Simulation summary

[DFT (r2SCAN)] amorphous form of InGaZnO4, In atom (bonded to 6 O; 3.87 Å from the defect) at an O vacancy holding one H (charge +1; as H on metal; the missing O was bonded to 1 Ga and 3 Zn; nearest metals Zn at 1.8 Å, Zn at 1.9 Å, Zn at 2.6 Å, Ga at 3.0 Å and In at 3.4 Å) (remark: not checked against measurements; a learned potential made the glass; without the cell's charged background, about 0.2 eV higher per unit of positive charge; with the core hole its sign may differ): In 1s binding energy shift in the initial-state approximation, relative to the In mean in the pristine film = -0.08 eV, In 1s binding energy shift without final-state effects, relative to the same atom in the absence of the defect = -0.03 eV